DFT results

According to r²SCAN, Li6Cd5SnSb4 (I-4, #82) has a calculated minimum vertical gap between the valence and conduction bands of 0.68 eV.
According to r²SCAN, LiLa2NbO6 (P21/c) has a mean atomic volume of 13 A^3/atom.
At the PBEsol level, LaAsO (Cmcm, #63) shows a calculated density of 6.53 g/cm³, a formation energy ΔEcp relative to the most competing phases of -9 meV/atom and an electronic DOS g(EF) of 0.15 per eV per atom.
At the r²SCAN+rVV10 level, GaAl4Sb5 (R3m, #160) shows a total magnetic moment per atom of 0.0 μB per atom.
According to HSE06, GaSiCN (P3m1) has a calculated minimum vertical gap between the valence and conduction bands of 4.12 eV, a calculated band gap with SOC of 4.11 eV, a calculated density of 4.79 g/cm³ and a formation energy ΔEcp relative to the most competing phases of 100 meV/atom.
At the r²SCAN+rVV10 level, HgCd4Te5 (R3m, #160) shows a calculated density of 6.18 g/cm³, a formation energy ΔEcp relative to the most competing phases of 2 meV/atom and a cohesive energy Ec of 2.30 eV atom⁻¹.
According to r²SCAN, Ba3AgBi4O12 (I4/mmm, #139) has a transparency bandwidth above the lowest plasmon energy of 0.00 eV, an energy width of the hyperbolic regime of 0.00 eV, a metric chroma (C*) of 13, a L* value of 38, a CIE a* of -5 and a b* color value (+ yellow, − blue) of -12.
According to r²SCAN, Mn3Ni5Sn4 (P-3m1, #164) has a formation energy from the elements of -0.2 eV atom⁻¹.
At the a thermal average over PBEsol's bands (fitted to HSE06's, with spin-orbit coupling) level, ZnBe3Se4 (P-4m2, #115) (carriers: holes) shows a m*h,cond (HSE06 bands) of 0.625 m₀.
According to r²SCAN, Hf4NH5 (R3m, #160) has a total magnetic moment per atom of 0.0 μB per atom.
According to r²SCAN, orthorhombic cesium perrhenate has a mean atomic volume of 21 A^3/atom.
According to r²SCAN, the (230) facet of HgAl2SiAs4 (Pmn2_1, #31) has a specific surface energy of 0.6 J/m^2.